Computed values

InP(100)-(2×2), ending in P dimers with one H each, etch step *PH + HBr(g) → Br (on 2 In) + *PH-H (HBr splitting its H-Br bond), periodic surface cell, 1.39 nm² in area | transition-state theory on ωB97M-V//r²SCAN+rVV10 (remark: not checked against measurements) | log10 of the rate of crossing the barrier in s⁻¹ (from the gas at 1 Torr, per free site, 25 °C) -2.7 | log10 of the rate of crossing the barrier in s⁻¹ (from the gas at 1 Torr, per free site, 250 °C) -0.3 | log10 of the rate of crossing the barrier in s⁻¹ (from the gas at 1 Torr, per free site, 600 °C) 1.1 | log10 of the rate constant of crossing the barrier in s⁻¹ (from the adsorbed state, 25 °C) 1.7 | log10 of the rate constant of crossing the barrier in s⁻¹ (from the adsorbed state, 250 °C) 6.4 | log10 of the rate constant of crossing the barrier in s⁻¹ (from the adsorbed state, 600 °C) 9.0
interstitial H in amorphous InGaZnO4 (cooling rate of 270 × 10¹² K/s), q = -1, d(H–Ga) = 1.67 Å, d(H–In) = 2.34 Å, d_min(H···O) = 2.46 Å | r2SCAN meta-GGA (remark: a learned potential made the glass; this method's wavenumbers just missed their lab check) | highest harmonic wavenumber of H 1540 cm-1 | Bader charge of H -0.49 e
H-covered Si(110) surface, apart from the reacting sites, reaction Cl* + H* → HCl(g) (recombinative desorption) at two bonded surface atoms (Si-Cl and Si-H), slab model with a 1.25 nm² lateral cell | r²SCAN+rVV10 (remark: not checked against measurements) | reaction energy (to the separated products) 3.12 eV | reaction energy (to the adsorbed products, before desorption) 2.81 eV | desorption energy of the gaseous product 0.30 eV
bare Co(0001), reaction MoO2Br2 → MoO2Br* + Br*, 0.84 nm² cell | r²SCAN+rVV10 (remark: not checked against measurements) | reaction energy (from the separated reactants to the adsorbed products, with the surface annealed) -3.38 eV